Relaxed structures from a DFT study of an O vacancy holding one H in amorphous In-Al-Zn oxide (In:Al:Zn = 3:1:2)

They can include metastable forms and reference structures, such as a clean host or a free molecule. Learned potentials proposed many of the starting structures, and made any amorphous part.

A periodic cell (Al11In33O88Zn22), relaxed in r2SCAN:
154
Lattice="12.4592 0 0 0 12.4592 0 0 0 12.4592" pbc="T T T"
In 2.64 0.227 0.027
O 7.641 12.078 0.038
Al 2.553 9.215 0.072
In 5.838 10.621 0.058
Zn 12.065 9.72 0.183
Zn 8.887 10.378 0.164
O 4.784 0.019 0.313
O 11.086 5.318 0.435
Zn 10.487 7.145 0.356
In 4.61 3.777 0.485
O 1.883 10.816 0.585
Zn 11.907 12.309 0.585
Al 0.359 4.982 0.661
Zn 8.762 0.916 0.946
O 5.87 2.143 1.011
O 0.308 3.241 1.026
O 8.391 4.01 1.387
O 11.451 8.382 1.432
O 1.226 6.095 1.628
O 10.52 0.788 1.735
O 8.814 6.944 1.675
Zn 2.123 2.752 1.811
O 5.392 5.646 1.822
In 3.274 6.747 1.793
O 2.823 8.773 1.753
Al 5.651 0.557 1.903
O 1.623 0.883 1.862
O 3.279 4.205 1.967
O 12.096 11.004 2.047
O 9.032 10.194 2.152
O 5.878 11.189 2.221
Zn 7.146 2.932 2.3
In 9.873 5.058 2.408
Zn 0.194 7.298 2.607
In 1.504 10.195 2.647
O 7.496 0.99 2.67
In 12.066 1.953 2.697
In 7.044 6.521 2.848
In 9.923 8.414 2.97
O 6.056 8.298 3.078
O 4.431 0.853 3.17
In 10.444 11.528 3.264
In 7.225 10.013 3.38
O 10.991 6.574 3.484
O 10.973 3.581 3.62
Zn 2.457 0.781 3.739
In 4.563 4.873 3.661
Zn 4.531 11.321 3.717
O 1.324 2.466 3.841
O 0.941 8.541 3.827
O 6.156 3.308 3.85
O 3.535 6.79 3.892
O 8.482 5.354 4.022
O 2.599 11.246 4.087
Al 7.814 0.692 4.405
O 11.422 0.664 4.433
O 10.719 9.785 4.5
O 8.515 11.523 4.474
O 1.219 5.314 4.602
O 8.424 8.391 4.605
Zn 11.819 5.212 4.691
Al 1.847 3.737 4.919
O 5.939 5.886 4.882
In 4.978 8.073 4.928
O 5.611 10.22 4.93
O 3.589 3.658 4.972
Zn 1.944 7.176 5.038
In 4.903 2.019 5.064
O 6.295 0.494 5.212
Zn 10.599 2.466 5.189
O 8.65 2.025 5.328
In 7.524 3.969 5.331
Zn 12.218 8.89 5.326
O 3.297 0.817 5.732
In 9.159 6.698 5.727
O 3.151 8.815 5.971
In 9.189 9.999 6.085
O 10.736 5.395 6.231
O 0.425 10.503 6.234
In 2.567 10.907 6.245
In 11.92 12.412 6.413
O 0.605 7.58 6.487
O 5.96 3.245 6.648
O 1.453 3.337 6.578
In 5.99 11.485 6.627
O 7.869 5.442 6.818
O 9.999 11.783 6.915
In 5.412 5.367 6.992
O 5.418 7.502 6.951
O 9.952 8.247 7.04
O 11.117 1.984 7.06
O 3.289 5.802 7.247
In 2.49 1.699 7.425
O 7.371 10.075 7.441
O 1.319 0.013 7.49
In 9.136 1.191 7.538
O 4.171 11.287 7.58
In 11.938 6.355 7.702
Al 2.21 4.505 7.759
O 7.173 0.443 7.904
In 3.367 7.875 7.86
Zn 0.195 9.736 7.98
Zn 6.565 8.372 8.23
Zn 6.473 2.5 8.408
Zn 12.101 3.126 8.403
O 3.365 3.299 8.416
O 0.65 4.843 8.508
O 8.498 2.934 8.7
In 8.354 5.163 8.838
O 2.069 9.505 8.847
O 6.178 4.902 8.955
O 10.364 5.936 9.116
O 12.089 8.178 9.087
O 7.89 7.383 9.235
In 9.902 8.135 9.203
O 4.821 8.736 9.222
In 7.715 11.331 9.217
O 1.088 2.05 9.304
O 11.964 11.113 9.282
O 9.309 10.117 9.644
In 4.068 10.703 9.614
O 9.539 0.307 9.684
O 2.247 6.967 9.672
In 1.004 12.43 9.665
Al 1.187 8.357 9.922
O 5.463 2.001 9.953
Zn 3.693 2.718 10.21
Al 10.475 11.314 10.159
Zn 9.572 2.169 10.292
O 11.229 3.203 10.365
O 6.006 11.42 10.378
O 2.908 12.23 10.378
Al 5.604 5.151 10.565
Zn 10.651 5.012 10.843
O 3.897 4.79 10.908
Al 2.515 5.906 11.049
Zn 4.624 7.976 11.019
O 8.651 5.111 11.091
In 0.705 2.743 11.302
O 5.946 6.692 11.287
O 9.809 7.98 11.322
In 7.834 7.408 11.434
In 6.344 1.016 11.473
O 1.135 4.914 11.533
O 1.044 8.845 11.586
O 0.47 0.654 11.664
O 4.063 9.715 11.695
O 8.349 2.176 11.818
O 6.284 4.07 11.754
O 10.685 11.006 11.918
O 2.905 2.395 11.995
Al 7.969 3.879 12.148
O 3.152 7.149 12.158
O 7.335 9.239 12.295

A periodic cell (Al11HIn33O87Zn22, charge +1), relaxed in r2SCAN:
154
Lattice="12.4592 0 0 0 12.4592 0 0 0 12.4592" pbc="T T T"
In 2.688 0.176 0
Zn 12.017 9.733 0.109
Zn 8.885 10.344 0.124
Zn 10.559 7.078 0.215
O 4.801 12.457 0.28
O 1.806 10.788 0.424
In 4.601 3.758 0.548
O 11.103 5.303 0.563
Zn 11.914 12.348 0.579
Al 0.377 5.023 0.77
Zn 8.773 0.885 0.894
O 5.87 2.113 0.998
O 0.355 3.272 1.159
O 8.26 4.152 1.407
O 11.408 8.37 1.358
O 8.794 6.973 1.581
O 10.509 0.797 1.699
O 1.28 6.181 1.65
O 2.882 8.854 1.672
O 1.747 0.791 1.835
O 5.287 5.648 1.781
In 3.322 6.836 1.755
Al 5.684 0.522 1.878
O 12.067 10.953 1.94
Zn 2.109 2.664 1.993
O 3.246 4.127 2.015
O 9.007 10.195 2.121
O 5.911 11.147 2.176
Zn 7.178 2.885 2.276
In 9.88 5.093 2.405
Zn 0.167 7.394 2.54
In 1.488 10.226 2.515
O 7.508 0.971 2.656
In 7.026 6.46 2.65
In 11.89 1.991 2.833
In 9.893 8.422 2.909
O 4.444 0.779 3.131
O 6.095 8.236 3.076
In 10.44 11.491 3.199
In 7.23 9.991 3.388
O 10.954 6.654 3.495
O 10.834 3.611 3.565
Zn 4.529 11.223 3.592
Zn 2.43 0.658 3.7
In 4.466 4.851 3.671
O 6.082 3.306 3.76
O 3.566 6.811 3.845
O 0.985 8.597 3.768
O 1.252 2.359 3.877
O 8.403 5.407 3.983
O 2.626 11.132 4.011
O 11.556 0.456 4.28
Al 7.856 0.713 4.401
O 1.301 5.268 4.527
O 10.73 9.789 4.48
O 8.521 11.525 4.477
O 8.423 8.451 4.614
In 4.906 1.948 4.938
Al 1.797 3.672 4.889
Zn 11.986 5.719 4.851
O 5.856 5.79 4.926
Zn 1.967 7.192 4.933
In 5.039 7.986 4.923
O 5.54 10.166 4.914
O 3.535 3.533 4.958
O 6.32 0.478 5.186
O 8.606 2.119 5.304
In 7.382 3.996 5.269
Zn 12.277 9.003 5.271
Zn 10.361 3.256 5.394
O 3.296 0.668 5.627
In 9.068 6.68 5.668
O 3.09 8.623 5.992
O 10.632 5.175 6.14
O 0.27 7.309 6.095
In 9.23 9.993 6.074
In 2.669 10.711 6.109
In 11.918 0.06 6.266
O 0.544 10.573 6.281
O 5.859 3.201 6.635
O 1.441 3.291 6.578
In 5.999 11.457 6.574
O 11.031 2.09 6.846
O 7.825 5.417 6.804
O 10.071 11.786 6.912
In 5.429 5.348 7.024
O 5.435 7.489 6.961
O 9.905 8.132 7.04
In 2.643 1.619 7.261
O 3.333 5.698 7.345
O 7.38 10.069 7.41
In 9.161 1.204 7.491
O 4.135 11.28 7.509
O 1.057 0.391 7.615
In 11.761 6.425 7.691
O 7.195 0.427 7.839
Zn 12.207 3.241 7.793
Al 2.163 4.49 7.798
In 3.423 7.803 7.917
Zn 0.214 9.959 8.062
Zn 6.582 8.385 8.233
Zn 6.521 2.415 8.318
O 0.555 4.913 8.356
O 8.47 2.952 8.647
O 2.939 3.105 8.633
In 8.3 5.189 8.841
O 2.08 9.492 8.831
O 12.075 8.24 8.947
O 6.144 4.944 8.985
O 10.323 5.901 9.153
In 9.863 8.172 9.227
O 4.833 8.767 9.202
In 7.682 11.345 9.189
O 7.875 7.394 9.271
O 11.989 11.155 9.419
O 0.201 2.303 9.576
O 2.179 6.927 9.621
O 9.316 10.185 9.579
In 3.996 10.741 9.57
In 0.9 0.163 9.701
O 9.553 0.411 9.665
O 5.51 1.966 9.874
H 11.728 2.377 9.911
Al 1.145 8.341 9.86
Al 10.437 11.392 10.162
Zn 9.53 2.289 10.3
Zn 3.836 2.728 10.255
O 5.962 11.436 10.32
O 2.861 12.371 10.263
Al 5.575 5.194 10.596
Zn 10.529 4.595 10.711
O 3.865 4.817 10.876
Al 2.509 5.947 11.048
Zn 4.702 8.047 11.014
O 8.586 5.182 11.13
O 5.942 6.712 11.349
O 9.82 8.104 11.336
In 6.359 1.04 11.458
In 7.873 7.366 11.502
O 0.979 8.771 11.531
In 0.934 2.812 11.583
O 1.157 4.946 11.62
O 4.019 9.773 11.609
O 0.539 0.747 11.726
O 6.221 4.054 11.747
O 8.285 2.206 11.84
O 10.643 11.077 11.91
O 2.995 2.388 11.996
O 3.152 7.228 12.101
Al 7.912 3.917 12.165
O 7.314 9.229 12.251
Al 2.521 9.181 12.43
In 5.842 10.622 12.448
O 7.637 12.069 12.441

A periodic cell (Al11HIn33O87Zn22, charge +1), relaxed in HSE06:
154
Lattice="12.4592 0 0 0 12.4592 0 0 0 12.4592" pbc="T T T"
O 7.634 12.086 0.001
Zn 12.011 9.717 0.112
Zn 8.876 10.372 0.158
Zn 10.493 7.073 0.256
O 4.82 12.448 0.275
O 1.844 10.794 0.449
In 4.591 3.731 0.533
O 11.094 5.31 0.611
Zn 11.919 12.343 0.58
Al 0.36 5.019 0.772
Zn 8.775 0.911 0.913
O 5.867 2.106 0.995
O 0.344 3.268 1.163
O 8.257 4.167 1.408
O 11.385 8.374 1.36
O 1.275 6.168 1.65
O 8.811 6.982 1.63
O 10.525 0.794 1.711
In 3.308 6.817 1.75
O 2.872 8.828 1.666
O 1.816 0.809 1.821
O 5.293 5.655 1.797
Al 5.709 0.509 1.874
O 12.09 10.952 1.946
Zn 2.09 2.692 2.011
O 3.261 4.135 1.994
O 9.019 10.194 2.148
O 5.934 11.134 2.169
Zn 7.158 2.901 2.272
In 9.87 5.099 2.431
Zn 0.156 7.393 2.519
In 1.506 10.215 2.513
In 7.032 6.464 2.62
O 7.515 0.987 2.66
In 11.86 2.002 2.863
In 9.899 8.425 2.937
O 4.479 0.765 3.136
O 6.134 8.225 3.122
In 10.46 11.485 3.204
In 7.24 9.994 3.403
O 10.954 6.66 3.497
O 10.802 3.605 3.576
Zn 4.553 11.227 3.593
Zn 2.456 0.653 3.682
In 4.469 4.851 3.666
O 6.077 3.308 3.767
O 3.578 6.81 3.83
O 0.981 8.595 3.756
O 1.234 2.364 3.866
O 8.376 5.424 3.992
O 2.64 11.12 4.006
O 11.561 0.448 4.29
Al 7.851 0.722 4.405
O 1.297 5.273 4.526
O 10.74 9.801 4.489
O 8.523 11.537 4.475
O 8.447 8.467 4.635
In 4.911 1.949 4.934
O 3.523 3.516 4.917
Al 1.791 3.678 4.872
Zn 11.988 5.753 4.861
Zn 1.97 7.191 4.916
In 5.044 7.966 4.925
O 5.545 10.159 4.918
O 5.819 5.76 4.966
O 6.32 0.481 5.196
O 8.585 2.134 5.312
In 7.351 4.015 5.273
Zn 12.299 9.02 5.273
Zn 10.336 3.282 5.418
O 3.302 0.678 5.622
In 9.059 6.687 5.682
O 3.094 8.606 5.99
O 10.626 5.2 6.136
O 0.266 7.316 6.103
In 9.236 10 6.072
In 2.688 10.68 6.086
In 11.907 0.059 6.274
O 0.572 10.589 6.3
O 5.843 3.203 6.638
O 1.429 3.306 6.558
In 6 11.454 6.569
O 7.827 5.416 6.802
O 11.014 2.092 6.851
O 10.065 11.792 6.905
In 5.409 5.341 7.041
O 5.418 7.482 6.958
O 9.901 8.149 7.036
In 2.602 1.633 7.217
O 3.325 5.698 7.357
O 7.38 10.083 7.404
In 9.151 1.205 7.477
O 4.137 11.249 7.492
O 1.013 0.447 7.631
In 11.769 6.422 7.689
O 7.201 0.418 7.831
Zn 12.211 3.215 7.815
Al 2.154 4.489 7.788
In 3.416 7.798 7.915
Zn 0.239 9.962 8.085
Zn 6.569 8.399 8.208
Zn 6.52 2.394 8.31
O 0.55 4.908 8.343
O 8.463 2.942 8.632
O 2.935 3.093 8.597
In 8.29 5.181 8.829
O 2.086 9.464 8.83
O 6.142 4.952 8.989
O 12.082 8.229 8.952
O 10.306 5.904 9.113
O 7.874 7.404 9.232
In 9.868 8.166 9.206
O 4.816 8.762 9.194
In 7.699 11.348 9.178
O 11.99 11.177 9.418
O 0.215 2.313 9.613
O 2.179 6.914 9.633
O 9.319 10.173 9.575
In 4.012 10.735 9.564
In 0.903 0.172 9.712
O 9.527 0.384 9.667
O 5.531 1.968 9.894
H 11.748 2.393 9.938
Al 1.152 8.327 9.867
Zn 3.847 2.743 10.217
Al 10.435 11.38 10.161
Zn 9.502 2.271 10.292
O 5.982 11.424 10.308
O 2.85 12.327 10.265
Al 5.581 5.195 10.603
Zn 10.523 4.599 10.665
O 3.869 4.813 10.868
Zn 4.666 8.029 11.001
O 8.569 5.18 11.103
Al 2.505 5.931 11.054
O 5.942 6.721 11.332
O 9.811 8.043 11.301
In 7.85 7.405 11.415
In 6.365 1.043 11.473
O 0.995 8.793 11.528
In 0.952 2.8 11.613
O 1.154 4.931 11.629
O 4.036 9.766 11.614
O 0.557 0.743 11.733
O 6.215 4.067 11.768
O 8.28 2.22 11.853
O 10.646 11.067 11.908
O 3.01 2.382 11.964
O 3.15 7.208 12.103
Al 7.912 3.934 12.166
O 7.326 9.238 12.244
Al 2.531 9.193 12.433
In 5.854 10.623 12.433
In 2.711 0.173 12.456

A periodic cell (Al11HIn33O87Zn22, charge +1), relaxed in r2SCAN:
154
Lattice="12.4592 0 0 0 12.4592 0 0 0 12.4592" pbc="T T T"
In 5.934 10.552 0.022
O 7.66 12.035 0.043
Zn 12.249 9.912 0.147
Zn 8.928 10.435 0.203
Zn 10.754 7.282 0.317
O 1.818 10.747 0.332
O 4.833 12.406 0.274
Zn 11.68 0.08 0.451
In 4.585 3.747 0.482
O 11.119 5.355 0.468
Al 0.374 4.972 0.716
Zn 8.736 0.915 0.975
O 5.835 2.102 0.984
O 0.293 3.221 1.091
O 8.335 4.024 1.309
O 11.501 8.567 1.411
O 8.821 6.998 1.474
O 5.341 5.638 1.75
O 1.212 6.133 1.663
O 2.819 8.807 1.673
O 1.825 0.795 1.806
Zn 2.103 2.696 1.846
In 3.265 6.769 1.763
Al 5.682 0.514 1.881
O 3.228 4.206 1.932
O 12.126 11.195 1.914
O 10.38 0.842 1.975
Zn 7.142 2.9 2.245
O 9.051 10.231 2.172
O 5.928 11.119 2.174
In 9.84 5.109 2.279
In 1.509 10.303 2.471
In 7.042 6.52 2.583
Zn 0.22 7.437 2.553
O 7.445 0.962 2.664
In 11.909 2.013 2.891
In 9.93 8.467 2.927
O 6.119 8.266 3.082
O 4.469 0.759 3.175
In 10.508 11.574 3.285
O 10.973 6.66 3.368
In 7.263 10.022 3.421
O 10.914 3.725 3.606
In 4.529 4.841 3.607
Zn 4.561 11.207 3.592
Zn 2.453 0.712 3.681
O 1.304 2.467 3.785
O 6.085 3.273 3.755
O 3.554 6.789 3.839
O 1.011 8.668 3.752
O 8.393 5.423 3.878
O 2.662 11.162 3.973
O 11.612 0.553 4.447
Al 7.849 0.74 4.406
Zn 11.891 5.329 4.467
O 10.77 9.838 4.49
O 8.529 11.55 4.516
O 8.474 8.461 4.593
O 1.27 5.358 4.665
O 3.574 3.556 4.875
Al 1.847 3.731 4.883
O 5.862 5.779 4.918
In 5.051 7.964 4.918
O 5.585 10.171 4.924
In 4.88 1.934 4.996
Zn 1.959 7.251 4.971
O 6.334 0.501 5.242
O 8.626 2.165 5.226
In 7.379 3.993 5.232
Zn 12.378 9.187 5.234
Zn 10.367 3.202 5.469
In 9.069 6.659 5.611
O 3.208 0.664 5.717
O 10.684 5.257 5.992
O 3.186 8.654 5.971
In 9.264 10.006 6.078
In 2.775 10.746 6.069
O 0.661 10.753 6.32
O 0.553 7.759 6.394
In 11.92 0.155 6.452
O 1.495 3.292 6.522
O 5.831 3.167 6.631
In 6.076 11.431 6.598
O 7.854 5.383 6.739
In 5.356 5.285 6.991
O 5.417 7.424 6.961
O 9.982 8.107 6.962
O 10.068 11.79 6.958
O 10.957 2.236 7.071
In 2.465 1.628 7.335
O 3.274 5.62 7.371
O 7.439 9.984 7.417
In 11.835 6.432 7.451
O 4.219 11.201 7.528
In 9.162 1.189 7.639
Al 2.04 4.428 7.803
Zn 0.282 9.591 7.844
O 7.215 0.335 7.903
In 3.4 7.751 7.903
O 0.829 0.611 7.975
Zn 6.606 8.27 8.224
Zn 6.492 2.368 8.33
O 0.474 4.923 8.34
Zn 11.495 3.604 8.408
O 8.396 2.887 8.623
O 2.656 3.064 8.809
In 8.291 5.032 8.778
O 10.361 5.565 8.841
O 6.122 4.908 8.938
O 2.067 9.44 8.861
O 12.069 8.046 8.983
In 9.901 8.029 9.105
O 7.928 7.287 9.234
O 4.865 8.653 9.218
In 7.775 11.229 9.202
O 11.998 10.821 9.316
O 2.225 6.887 9.633
In 4.169 10.635 9.581
O 9.611 0.202 9.669
O 9.326 9.966 9.687
In 1.086 12.022 9.743
O 5.435 1.887 9.856
Al 1.134 8.255 9.875
Al 10.507 11.177 10.126
Zn 3.794 2.702 10.271
O 3.019 12.212 10.277
O 11.353 3.231 10.367
O 6.073 11.352 10.36
Al 5.622 5.15 10.57
Zn 9.957 1.812 10.759
Zn 10.586 5.151 10.82
O 3.914 4.787 10.894
O 8.607 5 11.015
Al 2.533 5.886 11.04
Zn 4.754 7.945 11.045
O 10.048 7.323 11.082
In 6.357 0.974 11.427
In 0.711 2.752 11.429
O 6.041 6.648 11.35
O 0.637 0.658 11.497
In 7.986 7.273 11.489
O 1.016 8.699 11.543
O 1.171 4.898 11.588
O 6.238 3.976 11.7
O 4.124 9.676 11.663
O 8.275 2.089 11.781
O 10.71 10.967 11.889
O 2.885 2.39 11.988
H 10.78 1.327 12.129
Al 7.927 3.79 12.069
O 3.18 7.158 12.117
O 7.49 9.185 12.198
In 2.714 0.196 12.43
Al 2.573 9.112 12.417

A periodic cell (Al11HIn33O87Zn22, charge +1), relaxed in HSE06:
154
Lattice="12.4592 0 0 0 12.4592 0 0 0 12.4592" pbc="T T T"
In 5.94 10.554 0.009
O 7.665 12.045 0.049
Zn 12.239 9.873 0.151
Zn 8.926 10.436 0.227
O 4.848 12.398 0.265
In 4.554 3.694 0.447
Zn 10.618 7.257 0.36
O 1.839 10.757 0.363
Zn 11.706 0.05 0.468
O 11.099 5.352 0.479
Al 0.356 4.982 0.714
Zn 8.747 0.925 0.991
O 5.836 2.09 0.973
O 0.276 3.233 1.104
O 8.339 4.034 1.319
O 11.468 8.545 1.398
O 8.839 7.01 1.55
O 1.216 6.124 1.655
O 2.817 8.79 1.664
O 1.88 0.816 1.786
O 5.348 5.665 1.776
In 3.264 6.76 1.754
Al 5.705 0.499 1.872
Zn 2.074 2.724 1.871
O 3.252 4.202 1.905
O 12.142 11.172 1.932
O 10.4 0.832 1.998
Zn 7.123 2.91 2.239
O 9.059 10.222 2.196
O 5.951 11.106 2.163
In 9.826 5.111 2.318
Zn 0.208 7.435 2.518
In 1.526 10.284 2.474
In 7.045 6.532 2.581
O 7.453 0.973 2.663
In 11.87 2.025 2.938
In 9.941 8.469 2.962
O 6.157 8.265 3.138
O 4.502 0.745 3.172
In 10.523 11.566 3.293
O 10.98 6.659 3.37
In 7.275 10.032 3.439
O 10.897 3.735 3.633
In 4.534 4.846 3.599
Zn 4.582 11.208 3.589
Zn 2.479 0.7 3.655
O 1.002 8.656 3.736
O 1.279 2.466 3.773
O 6.081 3.283 3.755
O 3.566 6.79 3.824
O 8.373 5.443 3.9
O 2.676 11.147 3.966
Al 7.853 0.758 4.409
O 11.612 0.54 4.463
Zn 11.885 5.344 4.486
O 10.777 9.848 4.506
O 8.535 11.566 4.517
O 1.27 5.362 4.634
O 8.5 8.473 4.624
O 3.56 3.533 4.82
Al 1.842 3.741 4.847
In 5.046 7.954 4.921
O 5.596 10.181 4.929
In 4.891 1.94 4.979
O 5.83 5.753 4.955
Zn 1.958 7.25 4.953
O 8.61 2.201 5.203
In 7.352 4.011 5.239
Zn 12.396 9.187 5.23
O 6.345 0.519 5.257
Zn 10.334 3.225 5.509
In 9.065 6.667 5.635
O 3.221 0.671 5.693
O 10.685 5.282 6.011
O 3.188 8.653 5.959
In 9.27 10.008 6.085
In 2.786 10.736 6.056
O 0.68 10.75 6.325
O 0.538 7.751 6.399
In 11.91 0.132 6.455
O 1.48 3.32 6.485
O 5.81 3.175 6.629
In 6.081 11.442 6.592
O 7.865 5.382 6.743
In 5.338 5.283 7.008
O 5.401 7.421 6.955
O 9.978 8.119 6.978
O 10.068 11.787 6.968
O 10.944 2.23 7.089
In 2.433 1.651 7.259
O 3.265 5.638 7.358
O 7.436 10 7.411
In 11.843 6.429 7.471
O 4.225 11.195 7.513
In 9.177 1.181 7.678
Al 2.044 4.435 7.776
O 7.237 0.326 7.905
O 0.834 0.619 7.946
In 3.392 7.758 7.892
Zn 0.306 9.579 7.853
Zn 6.593 8.286 8.193
Zn 6.491 2.361 8.32
O 0.479 4.91 8.328
Zn 11.493 3.599 8.433
O 8.389 2.89 8.596
O 2.709 3.061 8.723
In 8.292 5.02 8.77
O 2.08 9.384 8.831
O 6.125 4.91 8.941
O 10.36 5.561 8.855
O 12.073 8.034 9.002
In 9.912 8.035 9.104
O 7.932 7.306 9.191
O 4.851 8.663 9.203
In 7.782 11.222 9.193
O 12.017 10.837 9.321
O 2.229 6.863 9.643
In 4.186 10.639 9.57
O 9.626 0.202 9.682
O 9.337 9.975 9.671
In 1.073 12.075 9.731
O 5.464 1.895 9.881
Al 1.15 8.236 9.877
Al 10.52 11.174 10.129
Zn 3.788 2.687 10.22
O 6.088 11.344 10.348
O 2.999 12.165 10.281
O 11.358 3.219 10.389
Al 5.62 5.14 10.572
Zn 9.968 1.799 10.798
Zn 10.564 5.145 10.835
O 3.912 4.769 10.886
O 8.585 5 11.001
Al 2.53 5.864 11.048
Zn 4.7 7.93 11.017
O 9.993 7.348 11.086
O 6.022 6.657 11.312
In 6.374 0.976 11.439
In 7.934 7.321 11.382
O 0.64 0.667 11.492
In 0.694 2.748 11.476
O 1.045 8.727 11.53
O 1.164 4.883 11.595
O 6.229 3.996 11.731
O 4.136 9.673 11.664
O 8.277 2.106 11.797
O 2.888 2.376 11.944
O 10.716 10.956 11.889
Al 7.922 3.806 12.082
O 3.179 7.135 12.118
H 10.785 1.323 12.179
O 7.488 9.19 12.194
In 2.73 0.192 12.425
Al 2.582 9.134 12.419

A periodic cell (Al11HIn33O87Zn22, charge +1), relaxed in r2SCAN:
154
Lattice="12.4592 0 0 0 12.4592 0 0 0 12.4592" pbc="T T T"
In 2.66 0.264 0.016
In 5.881 10.602 0.029
Al 2.6 9.231 0.061
O 7.64 12.045 0.064
Zn 12.079 9.709 0.197
Zn 8.874 10.42 0.233
O 4.82 12.437 0.315
Al 0.263 5.043 0.436
O 11.002 5.424 0.387
Zn 10.293 7.296 0.501
O 2.021 10.852 0.636
In 4.682 3.685 0.689
Zn 11.996 12.26 0.67
O 0.214 3.318 0.753
Zn 8.791 0.892 0.932
O 5.976 2.076 1.06
Zn 1.999 2.816 1.367
O 8.327 4.101 1.383
O 1.22 6.09 1.399
O 11.439 8.395 1.464
O 10.549 0.744 1.696
In 3.279 6.681 1.736
O 2.829 8.716 1.731
O 1.497 0.987 1.845
O 5.341 5.582 1.848
O 8.824 6.946 1.791
Al 5.705 0.492 1.898
O 3.188 4.177 2.022
O 12.134 10.896 2.018
O 9.033 10.131 2.193
O 5.922 11.128 2.222
Zn 7.265 2.859 2.337
In 9.912 5.022 2.437
Zn 0.231 7.255 2.496
In 1.54 10.14 2.635
O 7.592 0.945 2.702
In 12.048 1.89 2.832
In 7.025 6.419 2.823
O 4.431 0.788 3.122
O 6.113 8.23 3.107
In 9.949 8.388 3.083
In 10.453 11.459 3.217
In 7.24 9.973 3.434
O 10.911 3.515 3.518
O 11.031 6.564 3.481
Zn 2.432 0.774 3.622
In 4.456 4.818 3.716
Zn 4.53 11.264 3.666
O 6.106 3.279 3.782
O 3.579 6.785 3.84
O 0.952 8.474 3.783
O 8.472 5.313 4.043
O 2.609 11.218 4.048
O 1.206 2.25 4.127
O 11.47 0.447 4.317
Al 7.909 0.677 4.436
O 1.341 5.239 4.433
O 10.767 9.766 4.537
O 8.539 11.475 4.527
O 8.442 8.383 4.687
Al 1.799 3.658 4.926
Zn 12.045 5.66 4.867
O 5.897 5.778 4.911
In 5.003 8.027 4.913
O 5.574 10.178 4.938
In 4.928 1.932 4.968
O 3.545 3.522 5.032
Zn 2.008 7.16 4.95
O 6.351 0.463 5.178
In 7.423 3.927 5.308
Zn 12.306 8.923 5.325
O 8.666 2.073 5.352
Zn 10.502 3.174 5.378
O 3.376 0.67 5.691
In 9.13 6.611 5.728
O 3.089 8.718 5.963
O 0.359 7.228 6.146
In 9.254 9.988 6.099
O 10.716 5.128 6.167
In 2.632 10.867 6.191
In 11.943 0.048 6.27
O 0.512 10.523 6.263
In 6.027 11.472 6.604
O 5.904 3.178 6.653
O 1.414 3.417 6.659
O 7.855 5.367 6.818
O 11.085 2.071 6.908
O 5.432 7.486 6.931
In 5.42 5.333 7.019
O 10.009 8.123 6.998
O 10.095 11.771 6.954
In 2.631 1.69 7.255
O 3.327 5.761 7.339
O 7.437 10.081 7.427
O 1.208 0.239 7.514
In 9.167 1.189 7.47
O 4.193 11.268 7.547
In 11.89 6.341 7.736
O 7.197 0.428 7.867
Al 2.24 4.505 7.879
In 3.444 7.895 7.872
Zn 12.295 3.096 8.019
Zn 0.197 9.99 8.064
Zn 6.583 8.412 8.168
Zn 6.44 2.373 8.381
O 3.198 3.156 8.541
O 0.675 4.91 8.641
O 8.51 2.865 8.72
In 8.298 5.058 8.826
O 2.088 9.629 8.822
O 6.145 4.871 8.966
O 12.125 8.224 8.987
O 10.336 5.827 9.055
O 7.892 7.37 9.143
In 9.896 8.136 9.118
O 4.87 8.828 9.174
In 7.75 11.335 9.22
O 12.011 11.181 9.426
O 0.561 2.247 9.558
O 2.295 7.118 9.6
In 4.044 10.797 9.604
In 0.966 0.201 9.669
O 9.475 0.242 9.719
O 9.34 10.061 9.668
O 5.427 1.998 9.948
Al 1.2 8.483 9.88
Al 10.472 11.291 10.218
Zn 9.464 2.124 10.332
Zn 3.628 2.674 10.341
H 0.699 5.032 10.281
O 2.907 12.402 10.322
O 6.025 11.435 10.36
Al 5.509 5.107 10.562
O 3.782 4.825 10.785
O 8.485 5.074 11.038
Zn 10.39 5.518 10.963
Al 2.583 6.073 10.973
Zn 4.673 8.053 10.951
O 0.965 5.296 11.227
O 5.882 6.674 11.236
O 9.848 7.554 11.177
In 11.871 2.437 11.347
In 7.762 7.404 11.285
In 6.304 1.01 11.479
O 1.069 8.922 11.563
O 4.083 9.764 11.647
O 0.461 0.616 11.722
O 8.227 2.158 11.845
O 6.173 4.058 11.786
O 10.653 10.937 11.962
O 3.197 7.241 12.118
O 3.185 2.372 12.208
Al 7.866 3.866 12.162
O 7.397 9.206 12.228
